Simulation summary

| compound | case | method | mean bond length from Ta to the ligand's sulfuryl O [Å] | mean bond length from Ta to hydroxide [Å] | mean bond length from Ta to water [Å] | number of hydrogen bonds donated to the outer waters | number of hydrogen bonds accepted from the outer waters |
|---|---|---|---|---|---|---|---|
| [Ta(H2NSO3)(OH)4(H2O)]⁰(aq) | octahedral, singlet, ligand bound by 1 sulfuryl O; ligand, in any protonation state: sulfamate | B3LYP-D4/C-PCM with 12 explicit outer waters | 2.267 | 1.931 | 2.155 | 6 | 5 |